We ran GGA-PBE on zinc blende silver monoiodide ((001)-plane biaxial strain: -1.5%) and found that its computed bandgap energy is 1.3 eV. Experimentally, unstrained AgI (zincblende, F-43m) has a band gap of 2.8 eV.